Relaxed structures from a DFT study of the etch step (*O)2SiF(OH) + HF(g) + H2O(g) → (*O)2SiF2 + H2O(g) + H2O(g) (HF replacing OH, with H2O as the proton's relay) on α-quartz SiO2(0001) with 9.7 geminal silanols per nm²

They can include metastable forms, forms that only their symmetry keeps from distorting, and reference structures, such as a clean host or a free molecule. Many lattices were held, and may come from another functional. Learned potentials proposed many of the starting structures, and made any amorphous part.

A slab (2 F, 30 H, 84 O and 35 Si atoms), relaxed in r2SCAN+rVV10 with the first 56 atoms held:
151
Lattice="12.8783 0 0 -6.4392 11.153 0 0 0 25" pbc="T T F"
O 4.898 0.035 6
H 0.004 0.703 6.009
O 0.299 1.628 6
H 8.283 2.296 6.009
O 8.578 3.221 6
H 3.683 3.89 6.009
O 3.978 4.815 6
H -0.916 5.483 6.009
O -0.621 6.408 6
H 7.363 7.076 6.009
O 7.658 8.001 6
H 2.764 8.669 6.009
O 3.058 9.595 6
H -1.836 10.263 6.009
H 6.634 0.006 6.192
H 2.035 1.599 6.192
H 10.314 3.192 6.192
H 5.714 4.786 6.192
H 1.115 6.379 6.192
H -3.484 7.972 6.192
H 4.794 9.565 6.192
O 7.541 0.274 6.441
O 2.942 1.867 6.441
O -1.658 3.46 6.441
O 6.621 5.053 6.441
O 2.022 6.647 6.441
O -2.578 8.24 6.441
O 5.701 9.833 6.441
Si 4.106 0.968 7.098
Si -0.493 2.562 7.098
Si 7.786 4.155 7.098
Si 3.187 5.748 7.098
Si -1.413 7.341 7.098
Si 6.866 8.935 7.098
Si 2.267 10.528 7.098
O 9.677 0.513 7.697
O 5.077 2.107 7.697
O 0.478 3.7 7.697
O 8.757 5.293 7.697
O 4.157 6.887 7.697
O -0.442 8.48 7.697
O -5.042 10.073 7.697
O -0.869 1.538 8.291
O 7.41 3.131 8.291
O 2.81 4.724 8.291
O -1.789 6.317 8.291
O 6.49 7.911 8.291
O 1.891 9.504 8.291
O -2.709 11.097 8.291
Si 10.744 0.739 8.89
Si 6.144 2.333 8.89
Si 1.545 3.926 8.89
Si -3.054 5.519 8.89
Si 5.225 7.113 8.89
Si 0.625 8.706 8.89
Si -3.974 10.299 8.89
O 6.627 0.908 9.469
O 2.028 2.516 9.507
O 10.294 4.102 9.496
O 5.696 5.691 9.485
O 1.092 7.285 9.482
O -3.491 8.886 9.492
O 4.806 10.472 9.462
O 10.061 1.567 10.093
O 5.464 3.158 10.098
O 0.854 4.769 10.091
O 9.151 6.37 10.098
O 4.532 7.944 10.087
O -0.062 9.533 10.094
O -4.66 11.134 10.091
Si 1.731 1.471 10.706
Si 10.011 3.059 10.699
Si 5.415 4.655 10.693
Si 0.825 6.262 10.704
Si -3.764 7.863 10.714
Si 4.485 9.446 10.667
Si -0.114 11.033 10.679
O 4.854 0.096 11.306
O 0.263 1.682 11.345
O 8.54 3.252 11.34
O 3.013 9.696 11.273
O 3.956 4.845 11.356
O -0.606 6.499 11.42
O 7.669 8.11 11.399
O 7.429 0.112 11.834
O -1.742 3.288 11.838
O 6.552 4.89 11.819
O 1.982 6.5 11.808
O -2.627 8.103 11.844
O 5.588 9.661 11.828
O 2.845 1.67 11.867
Si 2.33 10.596 12.432
Si 4.161 0.965 12.477
Si -0.442 2.586 12.488
Si 7.843 4.179 12.466
Si 3.266 5.794 12.471
Si -1.331 7.428 12.534
Si 6.894 9.013 12.501
O 9.804 0.57 12.93
O 5.217 2.047 13.03
O 0.629 3.683 12.995
O 8.934 5.258 12.965
O 4.36 6.861 12.974
O -4.996 10.176 13.039
O -0.296 8.527 13.098
O 3.756 0.026 13.735
O 1.963 9.688 13.711
O -0.872 1.72 13.78
O 7.394 3.339 13.769
O 2.801 4.962 13.777
O -1.822 6.565 13.813
O 6.49 8.137 13.796
Si 10.722 0.844 14.249
Si 6.164 2.425 14.292
Si 1.549 4.069 14.27
Si -3.04 5.602 14.262
Si 5.259 7.204 14.282
Si 0.735 8.831 14.321
Si -3.987 10.403 14.271
O 6.045 5.948 14.948
O 4.906 10.693 14.932
O 6.931 1.199 15.008
O 2.316 2.832 14.989
O -2.279 4.371 14.978
O 1.464 7.532 14.959
H -3.912 8.182 14.953
H 10.209 3.479 15.14
O -3.541 9.083 15.071
H 4.472 9.847 15.14
H 6.576 0.31 15.237
O 9.835 1.801 15.246
H 5.629 5.088 15.169
H 7.911 6.219 15.247
H 1.02 6.689 15.186
F 1.743 0.208 15.329
H 8.88 1.601 15.277
H 1.859 2.035 15.29
H 4.301 3.167 15.296
O 5.259 3.343 15.303
H -0.334 4.76 15.265
O 0.623 4.952 15.288
O 8.865 6.446 15.287
H 3.356 7.804 15.295
O 4.308 8.021 15.323
O -0.019 9.747 15.43
H -0.134 9.36 16.333
H -3.064 8.637 16.76
H -3.036 7.206 17.291
O -2.781 8.106 17.531
H -1.363 8.336 17.685
F -0.398 8.579 17.703

A slab (2 F, 30 H, 84 O and 35 Si atoms), relaxed in r2SCAN+rVV10 with the first 56 atoms held:
151
Lattice="12.8783 0 0 -6.4392 11.153 0 0 0 25" pbc="T T F"
O 4.898 0.035 6
H 0.004 0.703 6.009
O 0.299 1.628 6
H 8.283 2.296 6.009
O 8.578 3.221 6
H 3.683 3.89 6.009
O 3.978 4.815 6
H -0.916 5.483 6.009
O -0.621 6.408 6
H 7.363 7.076 6.009
O 7.658 8.001 6
H 2.764 8.669 6.009
O 3.058 9.595 6
H -1.836 10.263 6.009
H 6.634 0.006 6.192
H 2.035 1.599 6.192
H 10.314 3.192 6.192
H 5.714 4.786 6.192
H 1.115 6.379 6.192
H -3.484 7.972 6.192
H 4.794 9.565 6.192
O 7.541 0.274 6.441
O 2.942 1.867 6.441
O -1.658 3.46 6.441
O 6.621 5.053 6.441
O 2.022 6.647 6.441
O -2.578 8.24 6.441
O 5.701 9.833 6.441
Si 4.106 0.968 7.098
Si -0.493 2.562 7.098
Si 7.786 4.155 7.098
Si 3.187 5.748 7.098
Si -1.413 7.341 7.098
Si 6.866 8.935 7.098
Si 2.267 10.528 7.098
O 9.677 0.513 7.697
O 5.077 2.107 7.697
O 0.478 3.7 7.697
O 8.757 5.293 7.697
O 4.157 6.887 7.697
O -0.442 8.48 7.697
O -5.042 10.073 7.697
O -0.869 1.538 8.291
O 7.41 3.131 8.291
O 2.81 4.724 8.291
O -1.789 6.317 8.291
O 6.49 7.911 8.291
O 1.891 9.504 8.291
O -2.709 11.097 8.291
Si 10.744 0.739 8.89
Si 6.144 2.333 8.89
Si 1.545 3.926 8.89
Si -3.054 5.519 8.89
Si 5.225 7.113 8.89
Si 0.625 8.706 8.89
Si -3.974 10.299 8.89
O 6.634 0.91 9.467
O 2.025 2.513 9.501
O 10.297 4.103 9.496
O 5.692 5.687 9.479
O 1.089 7.285 9.489
O -3.493 8.885 9.49
O 4.803 10.472 9.466
O 10.059 1.567 10.091
O 5.461 3.156 10.097
O 0.858 4.767 10.093
O 9.147 6.369 10.096
O 4.542 7.944 10.092
O -0.063 9.536 10.091
O -4.656 11.134 10.094
Si 1.734 1.472 10.705
Si 10.011 3.058 10.698
Si 5.411 4.654 10.688
Si 0.823 6.259 10.709
Si -3.762 7.863 10.713
Si 4.496 9.446 10.676
Si -0.109 11.036 10.676
O 4.86 0.111 11.3
O 0.266 1.678 11.347
O 8.539 3.253 11.336
O 3.025 9.685 11.291
O 3.954 4.846 11.356
O -0.608 6.482 11.426
O 7.676 8.111 11.409
O 7.437 0.107 11.831
O -1.744 3.283 11.84
O 6.549 4.896 11.811
O 1.98 6.497 11.814
O -2.616 8.099 11.833
O 5.606 9.671 11.828
O 2.853 1.688 11.857
Si 2.332 10.592 12.438
Si 4.173 0.989 12.469
Si -0.442 2.581 12.487
Si 7.842 4.187 12.455
Si 3.265 5.791 12.474
Si -1.333 7.418 12.535
Si 6.913 9.026 12.509
O 9.806 0.569 12.934
O 8.934 5.27 12.945
O 5.233 2.075 13.009
O 0.627 3.681 12.992
O 4.36 6.857 12.98
O -0.288 8.506 13.094
O -4.973 10.181 13.051
O 3.777 0.064 13.734
O 1.958 9.698 13.726
O -0.873 1.721 13.783
O 7.4 3.365 13.771
O 2.802 4.955 13.779
O -1.829 6.556 13.817
O 6.488 8.152 13.802
Si -3.046 5.591 14.249
Si 10.72 0.847 14.253
Si 6.169 2.445 14.281
Si 1.549 4.058 14.267
Si 5.26 7.216 14.282
Si 0.722 8.843 14.324
Si -3.928 10.38 14.268
O 6.937 1.223 15
O 2.311 2.816 14.984
O -2.29 4.362 14.975
O 6.053 5.962 14.952
O 1.441 7.549 14.987
H -3.874 8.222 15.049
O -3.376 9.05 14.962
O 4.898 10.701 14.95
H 10.199 3.466 15.127
H 4.465 9.853 15.149
H 6.582 0.328 15.219
O 9.827 1.808 15.243
H -0.334 4.756 15.249
H 5.638 5.098 15.162
H 7.866 6.195 15.202
H 1.004 6.694 15.177
H 8.871 1.609 15.263
H 1.863 2.007 15.267
H 4.303 3.176 15.288
O 5.259 3.362 15.291
O 0.623 4.943 15.286
O 8.828 6.39 15.293
H 3.35 7.809 15.292
O 4.303 8.023 15.325
F 1.784 0.146 15.352
O -0.024 9.802 15.399
H -0.52 9.391 16.144
H -3.432 6.793 16.891
F -1.087 8.617 17.45
H -1.877 8.03 17.516
O -2.999 7.1 17.716
H -2.74 6.308 18.197

A slab (2 F, 30 H, 84 O and 35 Si atoms), relaxed in r2SCAN+rVV10 with the first 56 atoms held:
151
Lattice="12.8783 0 0 -6.4392 11.153 0 0 0 25" pbc="T T F"
O 4.898 0.035 6
H 0.004 0.703 6.009
O 0.299 1.628 6
H 8.283 2.296 6.009
O 8.578 3.221 6
H 3.683 3.89 6.009
O 3.978 4.815 6
H -0.916 5.483 6.009
O -0.621 6.408 6
H 7.363 7.076 6.009
O 7.658 8.001 6
H 2.764 8.669 6.009
O 3.058 9.595 6
H -1.836 10.263 6.009
H 6.634 0.006 6.192
H 2.035 1.599 6.192
H 10.314 3.192 6.192
H 5.714 4.786 6.192
H 1.115 6.379 6.192
H -3.484 7.972 6.192
H 4.794 9.565 6.192
O 7.541 0.274 6.441
O 2.942 1.867 6.441
O -1.658 3.46 6.441
O 6.621 5.053 6.441
O 2.022 6.647 6.441
O -2.578 8.24 6.441
O 5.701 9.833 6.441
Si 4.106 0.968 7.098
Si -0.493 2.562 7.098
Si 7.786 4.155 7.098
Si 3.187 5.748 7.098
Si -1.413 7.341 7.098
Si 6.866 8.935 7.098
Si 2.267 10.528 7.098
O 9.677 0.513 7.697
O 5.077 2.107 7.697
O 0.478 3.7 7.697
O 8.757 5.293 7.697
O 4.157 6.887 7.697
O -0.442 8.48 7.697
O -5.042 10.073 7.697
O -0.869 1.538 8.291
O 7.41 3.131 8.291
O 2.81 4.724 8.291
O -1.789 6.317 8.291
O 6.49 7.911 8.291
O 1.891 9.504 8.291
O -2.709 11.097 8.291
Si 10.744 0.739 8.89
Si 6.144 2.333 8.89
Si 1.545 3.926 8.89
Si -3.054 5.519 8.89
Si 5.225 7.113 8.89
Si 0.625 8.706 8.89
Si -3.974 10.299 8.89
O 6.633 0.911 9.471
O 2.028 2.519 9.522
O 10.302 4.104 9.493
O 5.695 5.689 9.48
O 1.095 7.284 9.477
O -3.499 8.881 9.484
O 4.789 10.468 9.464
O 10.065 1.568 10.095
O 5.463 3.159 10.099
O 0.856 4.764 10.089
O 9.145 6.365 10.097
O 4.54 7.945 10.094
O -0.061 9.536 10.092
O -4.656 11.134 10.094
Si 1.733 1.467 10.718
Si 10.019 3.062 10.698
Si 5.416 4.658 10.692
Si 0.82 6.257 10.693
Si -3.771 7.86 10.706
Si 4.493 9.447 10.68
Si -0.105 11.036 10.68
O 4.868 0.111 11.313
O 8.547 3.261 11.334
O 3.032 9.681 11.325
O 0.266 1.671 11.362
O 3.958 4.858 11.357
O -0.627 6.47 11.381
O 7.667 8.101 11.402
O 7.44 0.107 11.835
O -1.735 3.288 11.839
O 6.556 4.898 11.814
O 1.969 6.502 11.804
O -2.625 8.108 11.825
O 5.618 9.689 11.814
O 2.842 1.65 11.889
Si 4.173 0.966 12.492
Si -0.443 2.581 12.498
Si 7.852 4.191 12.458
Si 3.262 5.808 12.468
Si -1.329 7.416 12.491
Si 6.909 9.023 12.5
Si 2.328 10.594 12.462
O 9.787 0.578 12.964
O 5.206 2.067 13.046
O 0.635 3.672 13.006
O 8.943 5.264 12.962
O 4.349 6.883 12.972
O -0.252 8.502 13.003
O -4.952 10.158 13.041
O -2.64 11.145 13.743
O -0.887 1.732 13.795
O 7.394 3.338 13.752
O 2.793 4.979 13.772
O -1.808 6.586 13.794
O 6.47 8.177 13.799
O 1.932 9.714 13.757
Si 10.705 0.868 14.279
Si 6.12 2.516 14.309
Si 1.553 4.076 14.275
Si -3.044 5.651 14.259
Si 5.244 7.24 14.281
Si 0.719 8.781 14.279
Si -3.969 10.406 14.29
O 1.483 7.51 14.922
O 2.344 2.865 15.01
O -2.292 4.427 14.998
O 6.034 6 14.961
O 4.873 10.726 14.989
O 6.797 1.3 15.144
H 1.045 6.661 15.149
H -3.842 8.196 15.1
H -0.801 10.15 15.124
H 10.193 3.539 15.162
H 5.61 5.138 15.174
H 7.907 6.314 15.217
O 8.861 6.542 15.233
O -3.525 9.133 15.158
H 4.453 9.864 15.159
F 1.74 0.255 15.291
H 8.875 1.649 15.331
O 9.826 1.848 15.264
H 1.919 2.056 15.325
H 4.256 3.262 15.305
O 5.205 3.486 15.254
H -0.339 4.781 15.257
O 0.621 4.961 15.286
H 3.329 7.833 15.264
O 4.28 8.058 15.311
O -0.173 9.488 15.444
H 6.234 0.97 15.876
F 4.775 0.66 16.71
H -2.732 9.283 16.818
H -1.854 10.907 17.122
H -1.256 9.158 17.174
O -2.079 9.564 17.491

A slab (2 F, 26 H, 82 O and 35 Si atoms), relaxed in r2SCAN+rVV10 with the first 56 atoms held:
145
Lattice="12.8783 0 0 -6.4392 11.153 0 0 0 25" pbc="T T F"
O 4.898 0.035 6
H 0.004 0.703 6.009
O 0.299 1.628 6
H 8.283 2.296 6.009
O 8.578 3.221 6
H 3.683 3.89 6.009
O 3.978 4.815 6
H -0.916 5.483 6.009
O -0.621 6.408 6
H 7.363 7.076 6.009
O 7.658 8.001 6
H 2.764 8.669 6.009
O 3.058 9.595 6
H -1.836 10.263 6.009
H 6.634 0.006 6.192
H 2.035 1.599 6.192
H 10.314 3.192 6.192
H 5.714 4.786 6.192
H 1.115 6.379 6.192
H -3.484 7.972 6.192
H 4.794 9.565 6.192
O 7.541 0.274 6.441
O 2.942 1.867 6.441
O -1.658 3.46 6.441
O 6.621 5.053 6.441
O 2.022 6.647 6.441
O -2.578 8.24 6.441
O 5.701 9.833 6.441
Si 4.106 0.968 7.098
Si -0.493 2.562 7.098
Si 7.786 4.155 7.098
Si 3.187 5.748 7.098
Si -1.413 7.341 7.098
Si 6.866 8.935 7.098
Si 2.267 10.528 7.098
O 9.677 0.513 7.697
O 5.077 2.107 7.697
O 0.478 3.7 7.697
O 8.757 5.293 7.697
O 4.157 6.887 7.697
O -0.442 8.48 7.697
O -5.042 10.073 7.697
O -0.869 1.538 8.291
O 7.41 3.131 8.291
O 2.81 4.724 8.291
O -1.789 6.317 8.291
O 6.49 7.911 8.291
O 1.891 9.504 8.291
O -2.709 11.097 8.291
Si 10.744 0.739 8.89
Si 6.144 2.333 8.89
Si 1.545 3.926 8.89
Si -3.054 5.519 8.89
Si 5.225 7.113 8.89
Si 0.625 8.706 8.89
Si -3.974 10.299 8.89
O 6.639 0.912 9.467
O 2.03 2.512 9.495
O 10.299 4.103 9.493
O 5.701 5.691 9.478
O 1.085 7.287 9.498
O -3.499 8.881 9.485
O 4.79 10.472 9.476
O 10.051 1.571 10.087
O 5.472 3.161 10.102
O 0.855 4.761 10.091
O 9.143 6.366 10.096
O 4.54 7.945 10.093
O -0.061 9.539 10.09
O -4.65 11.131 10.098
Si 1.732 1.473 10.697
Si 10.012 3.063 10.699
Si 5.43 4.661 10.694
Si 0.812 6.25 10.709
Si -3.77 7.859 10.708
Si 4.492 9.444 10.686
Si -0.1 11.038 10.676
O 4.868 0.119 11.3
O 0.265 1.671 11.334
O 3.027 9.674 11.326
O 8.552 3.281 11.354
O 3.967 4.858 11.35
O -0.631 6.457 11.41
O 7.67 8.109 11.405
O 7.443 0.107 11.835
O -1.734 3.275 11.83
O 6.565 4.911 11.818
O 1.961 6.477 11.826
O -2.623 8.106 11.824
O 5.612 9.674 11.829
O 2.849 1.688 11.855
Si 4.181 1.01 12.453
Si -0.437 2.578 12.479
Si 7.866 4.223 12.479
Si 3.264 5.787 12.473
Si -1.35 7.398 12.517
Si 6.901 9.002 12.515
Si 2.333 10.597 12.46
O 9.808 0.568 12.959
O 5.23 2.095 13.006
O 0.645 3.673 12.967
O 8.95 5.302 12.985
O 4.33 6.874 12.987
O -0.284 8.497 13.034
O -4.972 10.158 13.06
O 3.782 0.077 13.725
O -0.842 1.699 13.77
O 7.406 3.373 13.775
O 2.819 4.925 13.77
O -1.832 6.6 13.833
O 6.472 8.137 13.801
O 1.933 9.719 13.761
Si -3.934 10.416 14.244
Si 10.753 0.833 14.261
Si 6.176 2.458 14.277
Si 1.546 4.058 14.253
Si -3.002 5.572 14.303
Si 5.242 7.209 14.293
Si 0.707 8.809 14.277
O -2.098 4.313 14.806
F -3.398 9.089 14.904
O 4.945 10.677 14.928
O 6.937 1.213 14.972
O 2.279 2.802 14.988
O 6.004 5.951 14.962
O 1.422 7.527 14.953
H 10.365 3.479 15.116
H 0.993 6.659 15.127
H 4.507 9.835 15.147
H 6.544 0.345 15.19
H -0.35 4.756 15.185
O 0.612 4.952 15.249
H 5.588 5.095 15.185
H 8.931 1.621 15.297
O 9.891 1.782 15.284
H 4.297 3.152 15.286
O 5.253 3.332 15.309
H 3.342 7.827 15.294
O 4.292 8.043 15.327
F 1.813 0.076 15.412
H 1.773 2.072 15.364
H 7.994 6.181 15.353
O -0.113 9.732 15.362
O 8.954 6.14 15.492
H -0.975 9.406 15.643
